Task: estimate the HSE06 hybrid DFT result for hexagonal NaLa2C3O9F (space group P-6m2).
Answer: calculated band gap 6.0 eV

Q: What does r2SCAN+rVV10 with HSE06 band edges give for cubic Au(110) on top of trigonal CaMg2N2(10-11), lattice match 3 (remark: this method failed a lab check: a barrier's change between two metals on one substrate)?
A: The electron barrier is 2.15 eV and the hole barrier is 1.16 eV.

Q: What does r2SCAN+rVV10 with HSE06 band edges give for Pm-3m YbPd(110) on R-3c AlF3(01-12), fit 2 (remark: this method failed a lab check: a barrier's change between two metals on one substrate)?
A: The electron barrier is 3.44 eV and the hole barrier is 7.30 eV.

Task: estimate the r2SCAN+rVV10 result for a tetragonal Sn(110)/cubic LiGa(111) junction, lattice match 4.
Answer: work of separation 1.19 J/m², shortest distance across 2.70 Å and contact potential 1.48 eV

Q: What does r2SCAN+rVV10 with HSE06 band edges give for Cc Ga2Se3(010) on P31c Si3N4(10-10)?
A: The valence offset (film less substrate) is 1.85 eV and the conduction offset (film less substrate) is -2.23 eV.

Task: estimate the r2SCAN+rVV10 with HSE06 band edges result for rhombohedral MoB2(10-14) on top of tetragonal AlGaAs2(100) [zincblende (110)] (remark: this method failed a lab check: a barrier's change between two metals on one substrate).
Answer: electron barrier 0.874 eV and hole barrier 0.876 eV

Q: What does a dielectric-dependent hybrid+SOC give for the interface of KNbO3 with LaAl0.5Y0.5O3, pseudomorphic on SrTiO3(001) (remark: this method failed a lab check: barrier for electrons)?
A: The electron barrier from the first layer into the second is 3.77 eV.

Q: What does HSE06+SOC give for the interface of Ge with Si0.3125Ge0.5625Sn0.125, pseudomorphic on Ge(001)?
A: The electron barrier from the first layer into the second is 0.0149 eV, the hole barrier from the first layer into the second is 0.0548 eV, the calculated first layer's gap is 0.716 eV and the calculated second layer's gap is 0.785 eV.

Task: estimate the r2SCAN+rVV10 result for Im-3m Na(100) on Pmmn Cu3Sn(021), fit 4.
Answer: work of separation 1.18 J/m², shortest distance across 2.73 Å and contact potential -1.81 eV

Q: What does r2SCAN+rVV10 give for a trigonal Li2CeP2(0001)/rhombohedral NaYS2(0001) junction?
A: The work of separation is 0.800 J/m², the shortest distance across is 2.47 Å and the interface dipole is 1.25 eV.

Task: estimate the r2SCAN+rVV10 result for a tetragonal IrO2(100)/orthorhombic V3B4(001) junction.
Answer: work of separation 5.28 J/m², shortest distance across 1.77 Å and contact potential 1.94 eV

Q: What does r2SCAN with HSE06 band edges give for the amorphous ZrO2/IrMg interface (remark: a learned potential made the glass; doubtful)?
A: The hole barrier is 4.26 eV.